Calculated properties

Zn2Si2PSb2As (space group P1), P1 order with 67% unlike pairs by HSE12 -> calculated E_gap 1.7 eV
Ba2PbBi2 (space group Cmc21) by GLLB-SC -> calculated E_gap 0.5 eV
Cr3S4 (space group R-3, #148), under an applied pressure of 2 GPa by PBEsol+DMFT -> calculated E_gap 0.0 eV
CaSeO4 (space group I41/a), on the lattice of CaMoO4 by r²SCAN -> calculated E_gap 4.2 eV
Sr2Pd4As3Pb (space group P-4m2) by HSE06 -> calculated E_gap 0.0 eV
Mg2Cd5STe6 (space group Cm, #8), uniaxial strain ε = +2% along [010] by M06 -> calculated E_gap 2.2 eV
Zn2Cd2S2SeTe (space group Aem2, #39) by HSE06 -> calculated E_gap 1.7 eV
AlB2-type tantalum diboride (space group P6/mmm, #191), +3.6% shear, axes [0001] and [11-20] by HSE12s -> calculated E_gap 0.0 eV [experimental value: unstrained TaB2 (P6/mmm): band gap = 0 eV (metallic, no gap)]